DD-PBE0 on HSE06 geometries predicts that the complex formed by a Sn-on-Ga substitution and a Cd-on-Ga substitution ($\mathrm{Sn_{Ga}}$–$\mathrm{Cd_{Ga}}$) in hexagonal GaN (charge +1, spin 1/2, about Cs symmetry, nucleus: Ga with 4 N at 1.94 to 1.95 Å, 4.35 Å from the atom with the most spin, mean of 2 alike) (remark: the isotropic part lacks core polarization) has an isotropic hyperfine parameter a(⁶⁹Ga) of -13.7 MHz and an anisotropic part (A∥ − a$_{iso}$)/2 of the ⁶⁹Ga hyperfine interaction of 0.88 MHz.